DFT results

In replacing Mo in cubic Cs2MoBr6 in No. 225 (1 out of 4) was studied in optPBE-vdW, where its density of states within about 0.4 eV of the Fermi level equals 0.349 states/eV per atom, its spin polarisation near the Fermi level equals 95.02 %, its net spin moment of the cell equals 5.001 μB and its largest spin moment on one atom equals 1.419 μB.

The neutral Pt vacancy (next to 4 Sb and 2 Sn) in monoclinic Pt2SnSb3 in No. 6 (24-atom host supercell) was studied in HSE12s, where its density of states within about 0.4 eV of the Fermi level equals 0.296 states/eV per atom.

tetragonal Rh2NiAl3 in No. 123 was studied in OFR2, where its density of states within about 0.4 eV of the Fermi level equals 0.388 states/eV per atom.

Within DFT-PBEsol, hexagonal KAg2 in No. 194 is found to have a density of states within about 0.4 eV of the Fermi level of 0.299 states/eV per atom.

orthorhombic Ti3Nb13 in No. 38 was studied in DFT-r2SCAN, where its density of states within about 0.4 eV of the Fermi level equals 1.453 states/eV per atom.

tetragonal MnAu5Cu in No. 123 was studied in DFT-PBEsol, where its density of states within about 0.4 eV of the Fermi level equals 0.327 states/eV per atom, its spin polarisation near the Fermi level equals -22.87 % and its largest spin moment on one atom equals 4.228 μB.

rutile-type iridium oxide was studied in LDA+U, where its density of states within about 0.4 eV of the Fermi level equals 0.464 states/eV per atom.

Within optB86b-vdW, rhombohedral RhBiS2 in No. 166 is found to have a density of states within about 0.4 eV of the Fermi level of 0.262 states/eV per atom.

Within AM05, TaNbW4 in P-1 is found to have a density of states within about 0.4 eV of the Fermi level of 0.469 states/eV per atom.

Within DFT-r2SCAN, Nb replacing Ta (site 5 of 5) in monoclinic Ta5C2N3 in No. 8 (1 out of 15) is found to have a density of states within about 0.4 eV of the Fermi level of 0.450 states/eV per atom.

Ni replacing Ag (site 2 of 3) in trigonal Ag2Cu in No. 164 (1 out of 24) was studied in BEEF-vdW, where its density of states within about 0.4 eV of the Fermi level equals 0.304 states/eV per atom.

Within DFT-r2SCAN, the neutral Au vacancy in tetragonal CaAuCuGe2 in No. 119 (25-atom host supercell) is found to have a density of states within about 0.4 eV of the Fermi level of 0.360 states/eV per atom.